Computed values

Crystal, Space group, Theory, Result
Hf3 N1 Pd1, No. 63, DFT (r2SCAN), mean Bader basin volume V_Bader of Hf 15.0 Å^3; mean Bader basin volume V_Bader of Pd 25.0 Å^3; mean Bader basin volume V_Bader of N 12.2 Å^3
Ge2 Sb2 Te5, No. 8, r2SCAN+rVV10, mean Bader basin volume V_Bader of Ge 21.0 Å^3; mean Bader basin volume V_Bader of Sb 25.5 Å^3; mean Bader basin volume V_Bader of Te 37.0 Å^3
Fe1 Ru2 V3, No. 123, DFT (r2SCAN), mean Bader basin volume V_Bader of V 9.7 Å^3; mean Bader basin volume V_Bader of Fe 13.6 Å^3; mean Bader basin volume V_Bader of Ru 17.7 Å^3
Au2 Co1 Y8, No. 12, DFT (r2SCAN), mean Bader basin volume V_Bader of Y 21.2 Å^3; mean Bader basin volume V_Bader of Co 40.6 Å^3; mean Bader basin volume V_Bader of Au 41.9 Å^3
Au1 Rb1 Se2, No. 127, r2SCAN+rVV10, mean Bader basin volume V_Bader of Rb 26.3 Å^3; mean Bader basin volume V_Bader of Au 25.3 Å^3; mean Bader basin volume V_Bader of Se 31.9 Å^3
Ba2 Ca1 O6 Ru1, No. 225, DFT (r2SCAN), mean Bader basin volume V_Bader of Ba 22.8 Å^3; mean Bader basin volume V_Bader of Ca 10.6 Å^3; mean Bader basin volume V_Bader of Ru 9.0 Å^3; mean Bader basin volume V_Bader of O 13.3 Å^3
Sc5 Se2, No. 15, DFT (r2SCAN), mean Bader basin volume V_Bader of Sc 18.8 Å^3; mean Bader basin volume V_Bader of Se 30.1 Å^3
MgAgZn2, P4mm, DFT (r2SCAN), mean Bader basin volume V_Bader of Mg 6.2 Å^3; mean Bader basin volume V_Bader of Ag 23.5 Å^3; mean Bader basin volume V_Bader of Zn 17.5 Å^3
Au2 In1 Zn2, No. 127, DFT (r2SCAN), mean Bader basin volume V_Bader of Au 21.9 Å^3; mean Bader basin volume V_Bader of Zn 12.9 Å^3; mean Bader basin volume V_Bader of In 20.2 Å^3
Bi4 Ru1, No. 125, r2SCAN+rVV10, mean Bader basin volume V_Bader of Ru 20.1 Å^3; mean Bader basin volume V_Bader of Bi 28.1 Å^3
Ag1 P2 Se6 Sn1, No. 5, r2SCAN+rVV10, mean Bader basin volume V_Bader of Ag 19.4 Å^3; mean Bader basin volume V_Bader of Sn 20.6 Å^3; mean Bader basin volume V_Bader of P 14.7 Å^3; mean Bader basin volume V_Bader of Se 30.5 Å^3
Y2Ru3PtSi4, P-4m2, DFT (r2SCAN), mean Bader basin volume V_Bader of Y 14.7 Å^3; mean Bader basin volume V_Bader of Ru 19.3 Å^3; mean Bader basin volume V_Bader of Pt 22.6 Å^3; mean Bader basin volume V_Bader of Si 13.9 Å^3